DFT results

We ran r²SCAN on the (100) surface plane of Hg₄MgSTe₄ (Imm2) (9.1 Å slab) and found that its ionization potential is 5.27 eV.

When a neutral Bi vacancy in a sheet of CaBi2S4 (28-atom cell) is calculated with WC (remark: doubtful), the ionization potential is 5.69 eV.

When the (010) surface of SrTeO4 (P2/c) (18.1 Å film) is calculated with TASK, the ionization potential is 5.59 eV.

We ran r²SCAN on the (010) surface of Sn5Se4 (P21/c) (11.4 Å film) and found that its ionization potential is 4.41 eV.

When the (001) surface plane of TaTlSe₃ (Pnma) (14.7 Å slab) is calculated with AM05, the ionization potential is 5.06 eV.

When the (100) surface plane of copper cadmium germanium sulfide (Cu₂CdGeS₄) (I-42m) (13.6 Å slab) is calculated with SG4, the ionization potential is 5.66 eV.

We ran HSE06 on the (100) surface plane of Cu₅CsSe₃ (Pmma) (9.9 Å slab) and found that its ionization potential is 4.63 eV.

We ran HSE06 on the (10-10) surface plane of AgRbF₂ (R-3m) (5.9 Å slab) and found that its ionization potential is 5.96 eV.

When the (11-20) surface plane of ordered In₀.₅Ga₀.₅P (R-3m) (4.0 Å slab) is calculated with HSE06, the ionization potential is 5.26 eV.

We ran r²SCAN on Zn substituting for Al (6-fold site) in a sheet of Al2S3 (1 in 8) (remark: doubtful) and found that its ionization potential is 6.74 eV.

When the (10-10) surface of LiRhS2 (P-3m1) (12.4 Å film) is calculated with SCAN, the ionization potential is 5.63 eV.

When a nanosheet of aluminium monotelluride (AlTe) (C2/m) (2 layers thick) is calculated with LDA, the ionization potential is 5.19 eV.

When a (010) surface slab of BiScS₂ (thickness ≈ 7 Å, indexed as {11-20} in the underlying hexagonal cell) is calculated with HSE06, the ionization potential is 4.23 eV.

We ran r2SCAN+D3(BJ) on the (010) surface plane of MoYN₃ (Pmc2₁) (11.8 Å slab) and found that its ionization potential is 5.21 eV.

We ran LDA on the (11-20) surface plane of Pb₂K₂AsSb (P3m1) (8.8 Å slab) and found that its ionization potential is 2.99 eV.

When the (110) surface plane of AgP₃O₈ (C2/m) (8.2 Å slab) is calculated with HSE06, the ionization potential is 7.55 eV.

We ran r2SCAN+D3(BJ) on the (010) surface of SrAgBiSe3 (P21/m) (8.4 Å film) and found that its ionization potential is 5.40 eV.

When the (001) surface plane of NbTl₂CsTe₄ (I-42m) (9.0 Å slab) is calculated with LDA, the ionization potential is 5.36 eV.

When a nanosheet of SnZrSe₄ (Imm2) (1-layer) is calculated with LDA (remark: doubtful), the ionization potential is 5.57 eV.

When the (100) surface plane of LaBaNO (Pca2₁) (7.4 Å slab) is calculated with optB88-vdW, the ionization potential is 1.73 eV.

When a sheet of AlBiSe (P21/m) (2 layers) is calculated with HSE06+D3, the ionization potential is 4.63 eV.

We ran r²SCAN on the (010) surface plane of CuLaSrTe₃ (P2₁/m) (8.7 Å slab) and found that its ionization potential is 4.74 eV.

We ran HSE12s on a nanosheet of 4H-cadmium dibromide (1-layer) and found that its ionization potential is 8.23 eV.

When the (010) surface plane of In₅N₂P₃ (Cm) (3.9 Å slab) is calculated with GGA-PBEsol, the ionization potential is 5.49 eV.